* Ag2HgGeS4 in #7: DFT-r2SCAN (remark: signs depend on the cell's orientation) r11^el 3.83 pm/V, r21^el -1.51 pm/V, r23^el 3.20 pm/V, r13^el -2.38 pm/V, r62^el -1.44 pm/V, r42^el 3.24 pm/V
* LaHfF7 in #4: DFT-r2SCAN (remark: signs depend on the cell's orientation) r22^el 0.14 pm/V, r32^el -0.02 pm/V, r52^el -0.04 pm/V, r43^el -0.02 pm/V, r61^el -0.05 pm/V, r12^el -0.05 pm/V
* Cu3VTe2Se2 in #35: DFT-r2SCAN (remark: signs depend on the cell's orientation) r51^el -1.21 pm/V, r33^el 0.92 pm/V, r13^el -1.10 pm/V, r42^el 0.19 pm/V, r23^el 0.19 pm/V
* Er3GaS6 in #36: DFT-r2SCAN (remark: signs depend on the cell's orientation) r33^el 1.07 pm/V, r23^el -0.86 pm/V, r42^el -0.82 pm/V, r13^el -0.64 pm/V, r51^el -0.63 pm/V
* La3Ga5SiO14 (lanthanum gallium silicate) in #143: DFT-r2SCAN (remark: signs depend on the cell's orientation) r13^el 0.13 pm/V, r33^el -0.34 pm/V, r11^el 0.59 pm/V, r41^el 0.00 pm/V, r22^el 0.17 pm/V, r51^el 0.12 pm/V
* Lu4Zr3O12 in #1: DFT-r2SCAN (remark: signs depend on the cell's orientation) r62^el -0.16 pm/V, r11^el -0.05 pm/V, r12^el 0.07 pm/V, r21^el -0.16 pm/V, r13^el -0.11 pm/V, r61^el 0.07 pm/V
* ordered Cd0.5Zn0.5S in #26: DFT-r2SCAN (remark: signs depend on the cell's orientation) r33^el -1.83 pm/V, r23^el 0.89 pm/V, r42^el 0.88 pm/V, r51^el 0.65 pm/V, r13^el 0.68 pm/V
* In2Te2S in #44: r2SCAN and r2SCAN+rVV10 (remark: signs depend on the cell's orientation) r51^el 5.15 pm/V, r13^el 4.60 pm/V, r23^el -3.20 pm/V, r42^el -3.74 pm/V, r33^el 2.18 pm/V
* Ba4CaCu2O6(CO3) in Amm2: DFT-r2SCAN (remark: Its Cu is formally divalent, but has no moment here. Opposed spins weren't tried, and may lie lower and have a far wider gap, so this state and its values may be false; signs depend on the cell's orientation) r13^el 1.49 pm/V, r51^el 1.33 pm/V, r33^el 0.68 pm/V, r42^el -0.17 pm/V, r23^el -0.17 pm/V
* NaGe2N3 in Cmc21: DFT-r2SCAN (remark: signs depend on the cell's orientation) r13^el -0.82 pm/V, r23^el -0.43 pm/V, r33^el 0.93 pm/V, r51^el -0.88 pm/V, r42^el -0.43 pm/V
* ordered BeTe0.5S0.5 in #122: DFT-r2SCAN (remark: signs depend on the cell's orientation) r63^el 0.36 pm/V, r41^el 0.36 pm/V
* Ca5TiN4F2 in #38: DFT-r2SCAN (remark: signs depend on the cell's orientation) r23^el 2.24 pm/V, r42^el 2.28 pm/V, r33^el -1.15 pm/V, r51^el -1.72 pm/V, r13^el -1.82 pm/V
* chalcopyrite lithium indium selenide: r2SCAN and r2SCAN+rVV10 (remark: signs depend on the cell's orientation) r63^el -2.88 pm/V, r41^el -2.71 pm/V
* Na2PtS2 in Cmc21: DFT-r2SCAN (remark: signs depend on the cell's orientation) r51^el -2.18 pm/V, r33^el -1.21 pm/V, r23^el -0.06 pm/V, r13^el -1.26 pm/V, r42^el -0.05 pm/V
* BaZnGeSe4 in #40: r2SCAN and r2SCAN+rVV10 (remark: signs depend on the cell's orientation) r42^el 3.23 pm/V, r51^el -3.13 pm/V, r23^el 3.99 pm/V, r13^el -3.86 pm/V, r33^el 0.07 pm/V
* WMo3Se2S6 in P-6m2: r2SCAN and r2SCAN+rVV10 (remark: signs depend on the cell's orientation) r22^el 0.03 pm/V
* Sr2BiIn3O8 in #160: DFT-r2SCAN (remark: signs depend on the cell's orientation) r33^el -2.61 pm/V, r13^el -0.38 pm/V, r22^el -0.24 pm/V, r51^el -0.39 pm/V
* Al10Si2O19 in Pm: DFT-r2SCAN (remark: signs depend on the cell's orientation) r33^el -0.14 pm/V, r42^el 0.06 pm/V, r53^el 0.05 pm/V, r31^el 0.05 pm/V, r13^el 0.05 pm/V, r62^el 0.00 pm/V
* CaTaO2N in Pmc21: DFT-r2SCAN (remark: signs depend on the cell's orientation) r33^el 2.01 pm/V, r23^el 0.46 pm/V, r13^el 0.54 pm/V, r42^el 0.38 pm/V, r51^el 0.38 pm/V
* 8H-zinc sulphide: DFT-r2SCAN (remark: signs depend on the cell's orientation) r33^el -1.56 pm/V, r13^el 0.73 pm/V, r51^el 0.73 pm/V
* GaAlSe3 in Cc: r2SCAN and r2SCAN+rVV10 (remark: signs depend on the cell's orientation) r33^el 5.34 pm/V, r11^el -3.21 pm/V, r23^el -1.76 pm/V, r21^el 2.42 pm/V, r62^el 2.38 pm/V, r42^el -1.66 pm/V
* LiP5 in Pna21: DFT-r2SCAN (remark: signs depend on the cell's orientation) r33^el -0.48 pm/V, r42^el -0.02 pm/V, r51^el -0.03 pm/V, r23^el -0.03 pm/V, r13^el -0.03 pm/V
* Ba2MoO5 in #33: DFT-r2SCAN (remark: signs depend on the cell's orientation) r33^el -0.33 pm/V, r13^el -0.34 pm/V, r23^el 0.16 pm/V, r42^el 0.15 pm/V, r51^el -0.32 pm/V
* cubic boron phosphide: DFT-r2SCAN (remark: signs depend on the cell's orientation) r41^el 0.54 pm/V